scalar-relativistic MP2 predicts that a pair of neutral La and W atoms in vacuum (lowest electronic state found, classical scattering by the repulsive part of the potential, by centre-of-mass energy) (remark: not checked against measurements; far from CCSD(T), as second order isn't enough) has a cross section for momentum transfer at an energy of 100 eV of 5.49 Å². r2SCAN + Kubo-Greenwood on PBEsol geometries gives H atoms dispersed at random in the lattice interstices of Cu (Fm-3m) (5.8 per 100 lattice sites, atoms at rest, averaged over directions) (remark: not checked against measurements) a ρ_res of 7.1 μΩ-cm and a concentration-normalised residual resistivity of the defects of 1.2 μΩ cm per % of sites. DFT-HSE06 predicts that O vacancy with added Cl near the amorphous HfO2/amorphous In2O3 interface (1.0 Å into the amorphous HfO2 from interface 1) (remark: one site in one model) has a total spin magnetic moment (q = +3) of 0.00 μ_B, a d(Cl–In), shortest bond of the Cl atom, q = +3 of 2.588 Å and an IAO charge of the Cl atom, charge state +3 of -0.18 e. transition-state theory on rev-vdW-DF2//r2SCAN+rVV10 predicts that the reaction O-[C6H11]* + MoO2Cl2 → O-MoOCl2(O[C6H11])* at a full inhibitor layer of 3-hexyne (bound by hexyne + H* → C6H11*; 2.5 per nm²) on amorphous HfO2 with 6.7 OH/nm² (1.19 nm² cell, gas at 10 Pa) (remark: not checked against measurements; from a constrained structure, not a true saddle; one patch of a glass that a learned potential made; with estimated vibrations) has a log₁₀ of the net reaction rate per surface site (s⁻¹) at 250 °C, side reactions ignored of -10.9, a log₁₀ of the net reaction rate per surface site (s⁻¹) at 400 °C, side reactions ignored of -8.7 and a log₁₀ of the net reaction rate per surface site (s⁻¹) at 550 °C, side reactions ignored of -7.8. ωB97X-D3(BJ) gives gaseous ZrMeCl2⁻ (singlet, anion of: dichloro(methyl)zirconium) (remark: a ground state's spin is unsure) a d(Zr–C) of 2.241 Å, a center–ligand internuclear distance R(Zr–Cl) of 2.417 Å, a min ∠C-Zr-Cl of 110 degrees, a maximum C–Zr–Cl valence angle of 117 degrees and an angle between two Zr–Cl bonds of 132 degrees. r2SCAN-D4//ωB97X-D3(BJ) predicts that the gas-phase dissociative ionization e⁻ + C4F10 → n-C3F7 + CF3⁺ + 2 e⁻ (parent molecule: decafluorobutane) has a thermochemical threshold at 0 K of 12.64 eV. rev-vdW-DF2//r2SCAN+rVV10 gives the reaction Hf(NMe2)4 → C8H23HfN4* + H* (by C-H scission, on the surface's metal atoms; Hf(NMe2)4 = tetrakis(dimethylamido)hafnium) on Mo(110), with half a layer of O in threefold hollows (2×1) (1.12 nm² cell) (remark: r2SCAN+rVV10 missed its lab check on barriers; a lower path may exist; crowded by its periodic images; other bonds change too) a saddle-point energy relative to the isolated reactants of -2.02 eV. DFT-HSE06 predicts that Li on Zn's site next to Zn on Ga's site in InGaZnO4 (P2/m) (with its cations ordered, in its lowest form at each charge) (remark: the supercell may bias an open shell's anisotropy; its two charges lie on unlike sites or axes; it may have changed its form; not checked against measurements) has a defect level E(+1/0) − Ev, (001) biaxial strain of -2% of 0.272 eV. PBEsol ΔSCF on HSE06 geometries predicts that a Si atom (bonded to 3 O at 1.60 to 1.65 Å and 1 Si at 2.37 Å; bonded to the added O; 0.6 Å into the Si from the interface) at a regular Si-Si bond with added H and OH (charge 0; 0.6 Å into the Si from the interface) in a stack of (001)Si/SiO2 structure (model no. 2) (remark: atoms' shifts narrowly missed their lab check; one small model of the interface; the frozen core made Si's shifts 12% too large in test molecules) has a Si 2p binding energy shift with respect to the same atom without the defect of 0.56 eV, an initial-state component of the Si 2p CLS vs. the same atom in the defect-free cell of 0.09 eV and a Si 2p ΔBE, final-state part (with defect minus without, same atom) of 0.47 eV. HSE06-D3(BJ)//r2SCAN+rVV10 predicts that butylphosphonic acid adsorbed on a-WO3 surface (4.1 OH nm⁻²) representing the native oxide of tungsten (1.46 nm² cell) (remark: not checked against measurements; one patch of a glass that a learned potential made) has a molecular adsorption energy (negative if bound) of -1.62 eV. r2SCAN on r2SCAN+rVV10 geometries gives an O atom (in C4H9AlO; bonded to C and Al; accepting an H bond from O) of the adsorbed product of the step O-AlMe(OiPr)* + H → O-Al(OiPr)(CH2)* + H2 (earlier: AlMe2(OiPr) monomer binds at O-H and loses Me as CH4) on α-cristobalite SiO2(101) surface with 4.9 single silanol groups per nm² (coverage 0.61 per nm²) (remark: the product may have lower forms) an O Bader charge (ground state) of -1.37 e, an O Bader charge (core-hole state, incl. hole charge) of -0.78 e and a Bader electron gain ΔN of the adsorbate in response to core ionization (overestimates the transferred charge) of 0.12. transition-state theory with Eckart tunneling on PBE0-D3(BJ)//ωB97X-D3(BJ) predicts that the gas-phase oxidative addition of N2H4 to RhCl(PF3)2 to form Rh(NH2)2Cl(PF3)2 (remark: the same calculation in ωB97M-V missed its lab check on rates; spin-contaminated; needs a change of spin, so may be far slower; may be far slower at low pressure; the pair may be trapped as a complex) has a common logarithm of the limiting high-pressure second-order rate constant in cm³/(molecule·s) at 100 °C via the singlet pathway of -22.7, a common logarithm of the limiting high-pressure second-order rate constant in cm³/(molecule·s) at 200 °C via the singlet pathway of -21.0, a common logarithm of the limiting high-pressure second-order rate constant in cm³/(molecule·s) at 300 °C via the singlet pathway of -19.8 and a common logarithm of the limiting high-pressure second-order rate constant in cm³/(molecule·s) at 400 °C via the singlet pathway of -19.0.